* AlMe2Cl adsorbed on W(110), with half a layer of O in threefold hollows (2×1), coverage 0.88 per nm², intact: r2SCAN+rVV10 (remark: at best metastable, as a reacted form is lower in r2SCAN+rVV10) minimum Cl-W distance between adsorbate Cl and surface W 2.64 Å, minimum Al-O distance between adsorbate Al and surface O 1.84 Å, largest Δr(Al–Cl) upon adsorption 0.323 Å